Computed values

## Co3PdGeSi3 in R3, substitutional aluminum on the cobalt site, doped with 8.33% aluminum
DFT-PBEsol results
remark: doubtful: the average over energy may be far from the value at the Fermi level itself, and can even change the other way
DOS within ~0.4 eV of EF: 0.425 states/eV per atom